Calculated properties

## Ti$_{3}$GaC [Pm$\bar{3}$m, No. 221]
DFT (r2SCAN) results
density: 5.25 g/cm³
energy above competing phases: 53 meV/atom
cohesive energy: 5.60 eV/atom
states at Fermi level: 0.56 per eV per atom

## SrAuIn [Pnma, No. 62]
r²SCAN+rVV10 results
formation energy: -0.73 eV per atom